Computed values

Task: estimate the WC result for a sheet of GeSeTe (-0.5% biaxial strain in its plane).
Answer: density of states within about 0.2 eV of the Fermi level 0.520 states/eV per atom